First-principles data

| Crystal | Symmetry | Functional | Result |
|---|---|---|---|
| F8H2IrK2 | P2_1/c, #14 | HSE06 | sizes of the largest moments within atomic spheres (Ir) 0.53 μB |
| Ca2INiO6 | P2_1/c, #14 | HSE06 | sizes of the largest moments within atomic spheres (Ni) 1.63 μB |